Computed values

## ZnLaSi [#187]
PBEsol results
density of states within about 0.4 eV of the Fermi energy: 0.665 states/eV per atom

## SnPd₂Te₃Se₃ [#8], V_Se⁰ center (next to 2 Pd and 1 Sn), supercell size: 27 atoms
HSE06 results
density of states within about 0.4 eV of the Fermi energy: 0.363 states/eV per atom

## W₂As₃ [#12], Ni_W center (6-fold site), 1/12 substitution
HSE03 results
density of states within about 0.4 eV of the Fermi energy: 0.306 states/eV per atom

## Al₄GaAg₃Ba₂ [#115], Cu_Ag center (5-fold site), doped with 6.67% copper
r2SCAN+D3(BJ)+SOC results
density of states within about 0.4 eV of the Fermi energy: 0.525 states/eV per atom

## MoHf₂Ba₃O₉ [#164], V_Ba⁰ center (site 2 of 2), supercell size: 30 atoms
LDA results
density of states within about 0.4 eV of the Fermi energy: 0.277 states/eV per atom
near-EF spin polarization: 13.98 %
net magnetic moment of the simulation cell (spin only): 0.964 μ_B
maximum local spin moment: 0.858 μ_B

## MoVSi₄ [#67]
AM05 results
density of states within about 0.4 eV of the Fermi energy: 0.315 states/eV per atom

## bcc Fe [Im-3m], Ta substituting for Fe, 6.25% Ta
PBEsol results
density of states within about 0.4 eV of the Fermi energy: 0.833 states/eV per atom
near-EF spin polarization: 23.35 %
net magnetic moment of the simulation cell (spin only): 30.95 μ_B
maximum local spin moment: 2.340 μ_B

## InAg₃ [#12], Ge_In center, 1/8 substitution
PBEsol results
density of states within about 0.4 eV of the Fermi energy: 0.305 states/eV per atom

## TiZrCSe [#186], V_C⁰ center, supercell size: 32 atoms
r2SCAN results
density of states within about 0.4 eV of the Fermi energy: 0.420 states/eV per atom

## Li₃Mg [#221], Hg_Li center, 1/24 substitution
r2SCAN results
density of states within about 0.4 eV of the Fermi energy: 0.384 states/eV per atom

## Zr₇HfN₈ [#187], S_N center (site 1 of 4), doped with 12.5% sulfur
r2SCAN results
density of states within about 0.4 eV of the Fermi energy: 0.303 states/eV per atom

## AgPdSrGe₂ [#119], Zn_Pd center, 1/5 substitution
PBEsol results
density of states within about 0.4 eV of the Fermi energy: 0.406 states/eV per atom

## Ti2Sn3S6Se4 [P-1]
rVV10 results
density of states within about 0.4 eV of the Fermi energy: 0.251 states/eV per atom

## GaPd₇As₂Te₂ [#139], I_Te center, 1/4 substitution
r2SCAN+SOC results
density of states within about 0.4 eV of the Fermi energy: 0.349 states/eV per atom

## ZrIrSn [P-62c], Al substituting for Sn, 1 in 12
r2SCAN+SOC results
density of states within about 0.4 eV of the Fermi energy: 0.340 states/eV per atom

## Ni₁₄MnV [#123]
r2SCAN+rVV10 results
remark: doubtful
density of states within about 0.4 eV of the Fermi energy: 1.013 states/eV per atom
near-EF spin polarization: -58.56 %
maximum local spin moment: 3.652 μ_B